{"formula": "Zn6SeTe5", "sg": "P3m1", "xc": "PET-OMat-S (machine-learned potential)", "remark": "without LO-TO splitting", "maximum zone-center phonon frequency (no LO-TO splitting) [1/cm]": 209}
{"formula": "NaLi3Te2", "sg": "P-4m2", "xc": "DFT (PBEsol)", "frequency of the lowest Γ-point optical mode (negative values denote imaginary frequencies) [1/cm]": 68.06, "average electronic part of the relative permittivity": 4.847, "orientationally averaged refractive index in the long-wavelength limit": 2.202, "birefringence (ne − no)": -0.003}
{"formula": "Li6S2Se", "sg": "I4/mmm", "case": "+1.5% (001) biaxial strain", "xc": "mBJ", "theoretical Eg^dir [eV]": 4.677}
{"formula": "Li2YScI8", "sg": "C2/m", "xc": "HSE06+D3", "highest zone-center phonon frequency of the computed cell [1/cm]": 273.2, "formation energy referenced to the P2/m phases of LiYI4 and LiScI4 [meV atom⁻¹]": 1.578}
{"formula": "Ta4W", "sg": "R-3m", "case": "in the V4W lattice", "xc": "r2SCAN meta-GGA", "DOS within ~0.2 eV of EF [states/eV per atom]": 0.758}
{"formula": "SnPbYI7", "sg": "Cm", "xc": "TASK", "hole effective mass (harmonic mean over directions) [m0]": 1.707}
{"formula": "ZrRhPtPd", "sg": "Pmmm", "xc": "HSE06 hybrid DFT", "DOS within ~0.2 eV of EF [states/eV per atom]": 0.572, "mean Fermi velocity ⟨vF⟩ [10⁵ m/s]": 4.265, "VRH shear modulus G [GPa]": 104.1, "Young's modulus E in the Hill approximation [GPa]": 269.8, "Poisson's ratio νH in the Hill approximation": 0.296, "longitudinal sound velocity vl (polycrystalline) [km/s]": 5.226}
{"formula": "LuVO4 (lutetium orthovanadate)", "sg": "P2/c", "xc": "DFT (PBEsol)", "formation energy from the elements [eV/atom]": -2.97}
{"formula": "LuCuOS", "sg": "R-3m", "xc": "HSE06 hybrid DFT", "average electron effective mass [m0]": 0.32}
{"formula": "CoAl2", "sg": "Cmcm", "xc": "r2SCAN+SOC", "DOS within ~0.2 eV of EF [states/eV per atom]": 0.402}
{"formula": "Na3As (sodium arsenide)", "sg": "P6_3/mmc", "xc": "DFT-LDA", "theoretical band-gap energy [eV]": 0.19}
{"formula": "Ba3Bi2O5Se", "sg": "P4/mmm", "case": "in the Ba3In2O5Se lattice", "xc": "GW (G₀W₀@HSE06)", "theoretical Eg^dir [eV]": 2.346}
{"formula": "BaPtAlIn", "sg": "Cm", "xc": "r2SCAN meta-GGA", "highest zone-center phonon frequency of the computed cell [1/cm]": 300.1}
{"formula": "ZrWSi", "sg": "Pnma", "xc": "PET-OMat-S (machine-learned potential)", "bulk elastic modulus [GPa]": 181}
{"formula": "Cd4HgSe5", "sg": "R3m", "case": "under 8 GPa pressure", "xc": "r2SCAN meta-GGA", "mean atomic volume [A^3/atom]": 25.7}
{"formula": "Ga2TaBiO8", "sg": "Cmmm", "case": "in the Ga2TaSbO8 lattice", "xc": "r2SCAN meta-GGA", "mean nearest-neighbor separation [Å]": 1.963, "Bi-site bond length averaged over the 6 nearest neighbours [Å]": 2.072}